DFT results

Te1 Zn1 (Cmcm), electron transport by r2SCAN + spin-orbit coupling (remark: The undoped crystal's own electrons and holes change the coefficient by 10 μV/K or more up to 10²¹ per cm³ at 300 K, up to 10²¹ at 600 K and up to 10²¹ at 900 K, and the second set's often at heavier doping and lower temperature too. Those values, of which some even have their sign reversed, hang on the overlap, and on giving electrons and holes the same relaxation time. r2SCAN can close a real gap) => thermoelectric power (TEP) at 600 K with doping of 1e+18 per cubic centimetre 16 uV/K, thermoelectric power (TEP) at 600 K with doping of 1e+19 per cubic centimetre 16 uV/K, thermoelectric power (TEP) at 600 K with doping of 1e+20 per cubic centimetre 16 uV/K, thermoelectric power (TEP) at 600 K with doping of 1e+21 per cubic centimetre 15 uV/K
Be1 Te2 Zn1 (Pmc2_1) by r2SCAN+rVV10 => vibrational Helmholtz free energy at 50 K 37 meV atom⁻¹, vibrational Helmholtz free energy at 100 K 32 meV atom⁻¹, vibrational Helmholtz free energy at 200 K 12 meV atom⁻¹, vibrational Helmholtz free energy at 298 K -18 meV atom⁻¹, vibrational Helmholtz free energy at 600 K -151 meV atom⁻¹, vibrational Helmholtz free energy at 1000 K -386 meV atom⁻¹